First-principles data

r2SCAN meta-GGA gives an In atom (neighbours O at 2.03, 2.12 and 2.17 Å; H at 1.71 Å; nearest metal Zn at 3.03 Å; 1.71 Å from the defect) at an O vacancy holding two H (charge 0; as two H on metals; the missing O was bonded to 2 In and 1 Zn; nearest metals In at 2.1 Å, In at 2.5 Å, Zn at 2.5 Å, Zn at 2.6 Å and Zn at 3.7 Å) in amorphous InGaZnO4 with a low mass density of 4.75 g cm⁻³ (remark: not checked against measurements; a learned potential made the glass; with the core hole its sign may differ) an initial-state In 1s binding energy relative to the average for indium in the defect-free film of 0.29 eV and an initial-state ΔBE(In 1s) vs. the same atom without the defect of -0.03 eV.